DFT results

According to vdW-DF3-opt2, an Au-on-Pt substitution (site 1 of 5) in VPt14Zn (P4/mmm, tetragonal) (1 of 28 replaced) has a near-Fermi-level density of states (DOS, window half-width ≈ 0.4 eV) of 1.020 states/eV per atom. At the HSE06 level, a Ru-on-Ta substitution in Ba4Ta2O9 (P6_3/m, hexagonal) (1 of 4 replaced) (remark: doubtful: it includes the strain energy of another functional's geometry) shows a substitution energy E_sub of 7.35 eV. According to r²SCAN+SOC, a Cd-on-Sb substitution in Ti10Al3Sb3 (P-62m, hexagonal) (1 of 6 replaced) has a near-Fermi-level density of states (DOS, window half-width ≈ 0.4 eV) of 0.804 states/eV per atom. At the HSE06 level, a Si-on-Al substitution (7-fold site) in SrCu2Al3 (Cmcm, orthorhombic) (1 of 12 replaced) shows a substitution energy E_sub of 0.23 eV. At the evGW0@r²SCAN level, GaAl5As5Sb (Pm) shows a theoretical largest gap near EF of 1.406 eV and a theoretical energy gap between occupied and unoccupied states of 1.406 eV. At the PBEsol level, Al5In2GaSb4As4 (P1, triclinic) shows a mixing energy relative to Al5Ga3Sb4As4 and Al5In3Sb4As4 in the Cm structure of 2.915 meV/atom. At the r²SCAN level, As substituting for Se in MgPb3S3Se (R3m) (1 in 4) shows a theoretical largest gap near EF of 0.343 eV and a theoretical energy gap between occupied and unoccupied states of 0.000 eV. According to HSE06, LiSr4Ta2NbO12 (I4/mmm, tetragonal) has a V/N of 13.0 A^3/atom. At the HSE12s level, the (110) surface of Y3ScIn4 (P4/mmm) (5.1 Å film) shows an electron work function of 3.59 eV. At the r²SCAN level, the (11-20) surface of Zr3VIn2C2 (P3m1) (6.5 Å film) shows an electron work function of 3.29 eV. According to sX-LDA, the (10-10) surface of In2S3 (R-3c) (7.6 Å film) has an ionization energy of 7.01 eV. According to HSE06, a Be-on-Mg substitution in NiAs-type MgTe (P6_3/mmc, hexagonal) (dopant: Be, 25%) has a lattice parameter c of 6.668 angstrom, an average bond length at the dopant site (6 nearest neighbors) of 2.844 angstrom and a change in average atomic volume of -4.197 %. According to r²SCAN, a P-on-O substitution (site 2 of 3) in GeO2 (Ama2, orthorhombic) (1 of 24 replaced) has a M_tot per cell of 1 μ_B and a largest local magnetic moment (spin contribution) of 0.491 μ_B. At the optPBE-vdW level, the (110) facet of MnNi2Al3 (P4/mmm, tetragonal) (5.9 Å thick film) (remark: doubtful: it includes the strain energy of another functional's geometry) shows an E_surf of 1.74 J/m². At the vdW-DF2 level, WSO2 (Cmmm, orthorhombic) (remark: doubtful: it includes the strain energy of another functional's geometry) shows a mixing energy relative to WO3 and WS3 in the P6/mmm structure of 188.3 meV/atom. At the r²SCAN level, Co2Ni2Cu3 (C2/m, monoclinic) shows a V/N of 11.0 A^3/atom. At the PET-OMat-S (machine-learned potential) level, V2Pd3 (P2_1/m, monoclinic) shows a V/N of 14.5 A^3/atom. According to PBEsol, Cd substituting for Ga in FeCo2Ga (Fm-3m) (1 in 8) has a unit-cell parameter a of 5.663 angstrom, an average bond length at the dopant site (8 nearest neighbors) of 2.529 angstrom and a change in average atomic volume of 1.380 %. At the SevenNet-0 (machine-learned potential) level, Y3MnAl3SiGe (P-6, hexagonal) shows a V/N of 19.5 A^3/atom. According to N12, Ba4FeCuO4F4 (Cmmm, orthorhombic) has a near-Fermi-level density of states (DOS, window half-width ≈ 0.4 eV) of 0.167 states/eV per atom and a largest local magnetic moment (spin contribution) of 2.709 μ_B. According to r²SCAN+rVV10, the (11-20) facet of CdGeTeO6 (P312, trigonal) (10.1 Å thick film) has an E_surf of 1.68 J/m². At the PBEsol level, a Sn-on-Bi substitution in GdBiO4 (C2/c, monoclinic) (1 of 4 replaced) shows a substitution energy E_sub of -0.89 eV. According to HISS, an Au-on-Ni substitution in LaNiCuGa (R3m, rhombohedral) (1 of 8 replaced) has a near-Fermi-level density of states (DOS, window half-width ≈ 0.4 eV) of 0.504 states/eV per atom. According to r²SCAN, Zn substituting for Mn in BaSrMn2O5 (P4/mmm) (1 in 8) (remark: not the ground state) has a near-Fermi-level density of states (DOS, window half-width ≈ 0.4 eV) of 0.146 states/eV per atom, a spin polarization P close to the Fermi level of 99.63 %, a M_tot per cell of 27 μ_B and a largest local magnetic moment (spin contribution) of 3.447 μ_B. According to HSE06, Sr substituting for Ba in Ba2AuGa3Al4 (P-4m2) (1 in 8) has a substitution energy E_sub of 0.06 eV. According to HSE06, a Zr-on-Ca substitution in Ca2RhAgN (P4/mmm, tetragonal) (1 of 12 replaced) has a substitution energy E_sub of -0.13 eV. According to r²SCAN+D3(BJ), Sc6Pd2Ga3Sn (I4mm, tetragonal) has a near-Fermi-level density of states (DOS, window half-width ≈ 0.4 eV) of 0.631 states/eV per atom and a mixing energy relative to Sc3PdGa2 and Sc3PdSn2 in the P4/mmm structure of 20.75 meV/atom. According to HISS, the (101) facet of Mg5Y (P4/mmm, tetragonal) (10.0 Å thick film) (remark: doubtful: it includes the strain energy of another functional's geometry) has an E_surf of 0.92 J/m². At the HSE06 level, a (111) film of Rh3Ga (about 13 Å thick) shows a theoretical E_gap of 0.00 eV. At the PET-OMAD-S (machine-learned potential) level, Tl7InTe4 (P3m1, trigonal) shows a V/N of 33.0 A^3/atom. At the PBEsol level, the (110) surface of HfAuIn (I4/mmm) (7.2 Å film) shows a near-Fermi-level density of states (DOS, window half-width ≈ 0.2 eV) of 0.553 states/eV per atom. According to vdW-DF3-opt1, the (11-20) facet of BaPdGe2 (R-3m, rhombohedral) (12.8 Å thick film) has an electron work function of 3.48 eV.